Simulation summary

formula  system  functional  remark  result
AlF2I adsorbed on Al-terminated D023-ZrAl3(110)  -  optB88-vdW//rev-vdW-DF2  the same calculation in rev-vdW-DF2 missed its lab check  adsorption energy ΔE_ads (exothermic negative) -2.44 eV; formation energy relative to Al(s), HF(g), HI(g) and H2(g) -6.12 eV
SiH3Cl on the Si-terminated PtSi(011) surface (axes b < a < c) with a precoverage of 15.8 Si per nm²  1.58 nm² cell  optB88-vdW//rev-vdW-DF2  the same calculation in rev-vdW-DF2 missed its lab check on clean surfaces; the search may have missed a lower arrangement of the layer  adsorption energy ΔE_ads (exothermic negative) -0.45 eV; ΔE_ads relative to the clean surface (positive = weaker adsorption) -0.05 eV
C2H6 on the hydroxylated (001) facet of monoclinic-phase HfO2 bearing 7.6 bridging OH nm⁻²  coverage 0.95 per nm², intact  RPBE-D3//r²SCAN+rVV10  not checked against measurements  adsorbate binding energy Eb (more negative = stronger binding) -0.32 eV
atomic I adsorbed on Si-terminated CoSi2(111) precovered with 4.0 (Cp) per nm²  1.49 nm² cell  r²SCAN+rVV10//rev-vdW-DF2  the same calculation in rev-vdW-DF2 missed its lab check on clean surfaces; the layer rearranges into a higher form than its reference, and a lower one may exist; the layer has a lower arrangement that the search missed  adsorption energy ΔE_ads (exothermic negative) -2.11 eV
BCl3 over fluorinated c-Y2O3(111) (bixbyite, 9.3 F per nm²)  coverage 0.52 per nm², intact  rev-vdW-DF2//r²SCAN+rVV10  not checked against measurements; one of several forms of this termination  adsorbate binding energy Eb (more negative = stronger binding) -2.35 eV
CH3NCHC(CH2)OH on a NiSi(010) surface terminated by both Ni and Si atoms (indexed with b < a < c)  -  rev-vdW-DF2  this method missed its lab check  adsorption energy ΔE_ads (exothermic negative) -2.71 eV; E_form using CH4, H2O, NH3 and H2 gases as references 3.11 eV
RhCl3 adsorbed on the Si-terminated (011) surface of MnP-type RhSi (axes b < a < c) with 15.2 H per nm² adsorbed beforehand  1.58 nm² cell  r²SCAN+rVV10//rev-vdW-DF2  the same calculation in rev-vdW-DF2 missed its lab check on clean surfaces; an adsorbed state may be short-lived  adsorption energy ΔE_ads (exothermic negative) -3.73 eV
TiBr4 adsorbed on Al-terminated γ-TiAl(110) precovered with 3.7 CH3CH(CH2)CH3 per nm²  1.37 nm² cell  optB88-vdW//rev-vdW-DF2  the same calculation in rev-vdW-DF2 missed its lab check on clean surfaces; the surface itself rearranges; the program warned about an electronic state; an adsorbed state may be short-lived; may include a further rebuilding of the surface  adsorption energy ΔE_ads (exothermic negative) -0.61 eV
H2 on Al/Rh-terminated RhAl(110) with 4.9 preadsorbed I atoms/nm²  1.01 nm² cell  r²SCAN+rVV10//rev-vdW-DF2  the same calculation in rev-vdW-DF2 missed its lab check on clean surfaces  adsorption energy ΔE_ads (exothermic negative) -0.27 eV
RuCl2(CO)3 adsorbed on Ru(0001) precovered with 13.2 Al per nm²  1.59 nm² cell  rev-vdW-DF2  this method missed its lab check on clean surfaces; an adsorbed state may be short-lived; it may split as it lands; the search may have missed a lower arrangement of the layer  adsorption energy ΔE_ads (exothermic negative) -3.77 eV
CH3CHCHN(CH3)CH3 adsorbed on Al/Cu-terminated θ-CuAl2(101)  -  r²SCAN+rVV10//rev-vdW-DF2  the same calculation in rev-vdW-DF2 missed its lab check  adsorption energy ΔE_ads (exothermic negative) -1.12 eV; formation energy (gas-phase references: CH4, NH3, H2) 4.52 eV
Ta(NMe2)5 adsorbed on hydroxylated wurtzite ZnO(0001), with 5.6 bridging OH per nm²  coverage 0.92 per nm², intact  r²SCAN+rVV10  not checked against measurements; the slab has an unscreened polarization field; a bond of the surface opens  adsorbate binding energy Eb (more negative = stronger binding) -2.24 eV